DFT results

DFT (PBE) predicts that MnCoF4 (#35) (uniaxial strain ε = +1.6% along [010]) has a volume per atom of 13 Å^3/atom.

hybrid DFT (HSE06) predicts that a 2D slab of GeSnS2Se2 (in-plane strain: -1.2%, biaxial) has a conduction band minimum below the vacuum level of 5.2 eV.

PET-OMAD-S (machine-learned potential) gives TaMoN2 (#156) a B_0 of 257 GPa.

SevenNet-l3i5+D3(BJ) (machine-learned potential) predicts that Y2O2Te (yttrium oxytelluride) (#139) (remark: without LO-TO splitting) has a highest optical phonon frequency at Γ of 493 cm-1.